* ScBi2Sb (space group Cmc21): DFT (PBEsol) DOS within ~0.2 eV of EF 0.549 states/eV per atom
* ScNi3Si2 (space group P6/mmm): AM05 DOS within ~0.2 eV of EF 0.783 states/eV per atom
* Zr2N2Te (space group P-3m1): SCAN+rVV10 DOS within ~0.2 eV of EF 0.112 states/eV per atom
* C5MoTa3V (space group Cm, #8): r2SCAN+SOC DOS within ~0.2 eV of EF 0.367 states/eV per atom
* Co2Nb3NiSi3 (space group P3m1, #156): TM DOS within ~0.2 eV of EF 0.436 states/eV per atom
* CdCu2SeSnTe3 (space group Cm, #8), -3% uniaxial strain along [100]: DFT (PBEsol) DOS within ~0.2 eV of EF 0.060 states/eV per atom, strain energy 4.472 meV per atom, longitudinal stress in uniaxial tension (+) or compression (−) -1.678 GPa
* SSe3SnTa (space group P3m1, #156): rev-vdW-DF2 DOS within ~0.2 eV of EF 0.381 states/eV per atom
* Ca2Cu3Ga4Ni (space group P-4m2, #115): DFT (PBEsol) (remark: doubtful) DOS within ~0.2 eV of EF 0.450 states/eV per atom
* Hf4BP3 (space group Pm-3m): DFT (LDA) DOS within ~0.2 eV of EF 0.345 states/eV per atom
* U2N2Te (space group I4/mmm), +1.8% shear strain between [100] and [001]: DFT (r2SCAN) DOS within ~0.2 eV of EF 0.520 states/eV per atom, spin polarization around the Fermi energy 100 %, maximum atom-resolved spin moment 1.973 μB
* Ta2Re (space group I4/mmm), on the lattice of Ta2Cr: DFT (r2SCAN) DOS within ~0.2 eV of EF 0.315 states/eV per atom, mean carrier speed at the Fermi energy 8.406 10⁵ m/s, GH 157.0 GPa, E_Hill 406.3 GPa, elastic stiffness constant C11 571.7 GPa, elastic stiffness constant C12 216.9 GPa
* NiOs2W (space group P4/mmm, #123): DFT (PBEsol) DOS within ~0.2 eV of EF 0.475 states/eV per atom, mean carrier speed at the Fermi energy 5.574 10⁵ m/s, GH 186.5 GPa, E_Hill 475.9 GPa, elastic stiffness constant C11 557.4 GPa, elastic stiffness constant C12 220.1 GPa
* Bi2Na (space group Fd-3m, #227): DFT (LDA) (remark: doubtful: the k-mesh, or the interpolation on it, may be too coarse) DOS within ~0.2 eV of EF 0.313 states/eV per atom
* bcc Pb, +0.5% uniaxial strain along [001]: DFT (LDA) DOS within ~0.2 eV of EF 0.558 states/eV per atom, mean carrier speed at the Fermi energy 13.78 10⁵ m/s, strain energy -0.117 meV per atom, longitudinal stress in uniaxial tension (+) or compression (−) -0.192 GPa
* Nb5W4 (space group I4/mmm, #139), -1.5% biaxial strain in the (001) plane, other dimensions held: DFT (PBEsol) DOS within ~0.2 eV of EF 0.707 states/eV per atom, strain energy 14.54 meV per atom, mean in-plane stress σ∥ (positive = tensile) -8.799 GPa
* CuO (space group P42/mmc), +0.75% biaxial strain in the (110) plane: r2SCAN-L DOS within ~0.2 eV of EF 0.561 states/eV per atom, mean carrier speed at the Fermi energy 2.932 10⁵ m/s, strain energy 0.379 meV per atom, mean in-plane stress σ∥ (positive = tensile) 1.088 GPa
* Sc2ZrNiCu2Al3 (space group Amm2), +2.25% biaxial strain in the (100) plane: TASK DOS within ~0.2 eV of EF 0.387 states/eV per atom
* A15 AuNb3, +1.5% uniaxial strain along [001]: DFT (r2SCAN) DOS within ~0.2 eV of EF 1.433 states/eV per atom, strain energy 3.215 meV per atom, longitudinal stress in uniaxial tension (+) or compression (−) 4.193 GPa
* simple cubic Si, +0.75% biaxial strain in the (001) plane: optB88-vdW DOS within ~0.2 eV of EF 0.460 states/eV per atom, mean carrier speed at the Fermi energy 12.80 10⁵ m/s
* Cd3Hf5 (space group P4/mmm, #123): DFT (LDA) DOS within ~0.2 eV of EF 0.707 states/eV per atom
* AlCd4Hf5 (space group P4/mmm, #123), +1.5% biaxial strain in the (001) plane: DFT (r2SCAN) DOS within ~0.2 eV of EF 0.847 states/eV per atom, mean in-plane stress σ∥ (positive = tensile) 1.389 GPa
* Al3Cu2 (space group P-3m1, #164), +2.4% uniaxial strain along [1-100], other dimensions held: HSE12 DOS within ~0.2 eV of EF 0.182 states/eV per atom
* C6Fe2Y (space group P6/mmm, #191), on the lattice of YFe2O6: DFT (LDA) DOS within ~0.2 eV of EF 0.684 states/eV per atom, spin polarization around the Fermi energy -28.86 %, maximum atom-resolved spin moment 1.632 μB
* TiV2C2 (space group Immm): hybrid DFT (HSE06) DOS within ~0.2 eV of EF 0.271 states/eV per atom, GH 157.3 GPa, E_Hill 382.9 GPa, Poisson's ratio (Hill) 0.217, isotropic aggregate VP 9.029 km/s, transverse elastic wave velocity in the polycrystal 5.428 km/s